La2ZnO4 (I4/mmm) / r2SCAN / density ρ: 6.596 g cm⁻³ / average nearest-neighbor distance ⟨d_NN⟩: 2.237 Å / a: 4.060 Å / lattice parameter c: 12.44 Å / avg. NN distance at the Zn site (4 neighbors): 2.030 Å
In2AlAsSb2 (P3m1) / PET-OMat-S (machine-learned potential) / wavenumber of the lowest-lying optical phonon at the Brillouin zone centre (negative if imaginary): 23.06 1/cm